Relaxed structures from a DFT study of a free-standing (101) film of 5 cation layers cut from polar orthorhombic (Pca21) HfO2; polar axis c, bare

They can include metastable forms, forms that only their symmetry keeps from distorting, and reference structures, such as a clean host or a free molecule. Many lattices were held, and may come from another functional. Learned potentials proposed many of the starting structures, and made any amorphous part.

A film (10 Hf and 20 O atoms), relaxed in r2SCAN+rVV10:
30
Lattice="5.0147 0 0 0 7.2581 0 0 0 22.9" pbc="T T F"
O 1.589 2.084 7.013
O 2.448 5.617 7.579
Hf 1.21 3.923 7.781
Hf 1.469 0.253 7.892
O 0.113 6.019 8.165
O 4.349 3.537 8.312
O 2.795 0.303 9.383
O 0.448 1.151 9.361
Hf 3.633 5.486 9.408
O 2.082 3.678 9.507
Hf 3.896 2.262 9.933
O 4.447 4.111 10.731
O 2.187 5.6 11.148
O 4.555 6.584 11.082
Hf 1.292 0.288 11.171
O 2.502 2.022 11.374
Hf 1.305 3.725 11.565
O 0.039 1.973 11.783
Hf 3.667 5.685 12.842
O 2.307 0.141 12.969
O 2.716 3.717 13.144
O 0.437 4.724 13.172
Hf 3.638 1.829 13.508
O 4.755 0.053 13.74
O 2.79 5.654 14.677
O 4.841 2.706 14.771
Hf 1.344 3.974 14.877
Hf 1.396 7.111 14.86
O 2.265 1.725 15.069
O 0.66 5.52 15.887

A film (10 Hf and 20 O atoms), relaxed in r2SCAN+rVV10:
30
Lattice="5.0147 0 0 0 7.2581 0 0 0 23.2" pbc="T T F"
O 1.981 5.878 7.015
O 4.533 3.239 7.785
Hf 1.235 4.182 7.833
O 2.088 2.07 7.853
Hf 1.299 0.178 8.117
O 0.057 5.796 8.551
Hf 3.607 2.333 9.336
O 2.297 4.18 9.51
O 0.067 0.987 9.585
O 2.504 7.232 9.641
Hf 3.751 5.604 10.029
O 4.676 3.807 10.507
O 2.45 2.104 11.079
Hf 1.328 0.415 11.539
O 4.743 6.408 11.568
Hf 1.308 3.66 11.739
O 2.333 5.521 11.693
O 0.267 1.933 12.422
O 2.416 0.245 13.285
Hf 3.701 5.628 13.301
O 2.739 3.546 13.418
O 0.382 4.5 13.45
Hf 3.789 1.841 13.981
O 4.796 7.232 14.203
O 2.779 5.576 15.029
Hf 1.343 3.874 15.182
Hf 1.451 7.087 15.242
O 4.814 2.668 15.389
O 2.271 1.704 15.469
O 0.678 5.451 16.185
